{"formula": "Ni₂SbF₆", "sg": "No. 162", "xc": "r²SCAN+rVV10", "volumetric mass density [g/cc]": 4.91, "formation energy ΔE_cp relative to the most competing phases [meV per atom]": 269, "cohesive energy (E_coh) [eV per atom]": 3.99, "electronic density of states at the Fermi level N(E_F) [per eV per atom]": 0.31}
{"formula": "PaHfTe4", "sg": "P2/m", "xc": "r²SCAN+rVV10", "volumetric mass density [g/cc]": 7.56, "formation energy ΔE_cp relative to the most competing phases [meV per atom]": 55, "cohesive energy (E_coh) [eV per atom]": 4.88, "electronic density of states at the Fermi level N(E_F) [per eV per atom]": 0.36}